unsaturated bond on a Si atom bonded to three C atoms, close to the interface of SiO$_2$ on the polar faces of 4H-SiC, model 3, 0.6 Å into the 4H-SiC from interface 1, the Si face, (0001), of 4H-SiC against SiO2, total charge 0, reaction: Si-H → bare Si + H in a nearby bond; RPBE (remark: one path at one site in one model; the bonds that change differ from those named; the same calculation in HSE06 missed its lab check); forward barrier 4.14 eV; reverse barrier 0.32 eV; reaction energy (final less initial state) 3.82 eV